First-principles data

r2SCAN+U gives tetragonal Ni2Tl3Cs4F11 (I4/mmm, no. 139) an enthalpy of formation of -2.42 eV/atom.
DFT-PBE gives H3Si2BO4 (I41) an enthalpy of formation of -1.62 eV/atom.